DFT results

Al diffusion along the Σ5(210)[001] STGB in fcc Ir by PBEsol (remark: the same calculation in r2SCAN missed its lab check) → relative energy of substitutional Al, referenced to the most stable Al state there 0.00 eV, substitutional aluminum–iridium vacancy pair energy relative to the most stable aluminum state there 1.42 eV, relative energy of the Al interstitial or interstitialcy, referenced to the most stable Al state there 1.03 eV
Al transport along the Σ9 (221) symmetric [1-10]-tilt grain boundary in face-centered cubic Cu by PBEsol (remark: the same calculation in r2SCAN missed its lab check) → relative energy of substitutional Al, referenced to the most stable Al state there 0.00 eV, substitutional aluminum–copper vacancy pair energy relative to the most stable aluminum state there 0.46 eV, relative energy of the Al interstitial or interstitialcy, referenced to the most stable Al state there 0.98 eV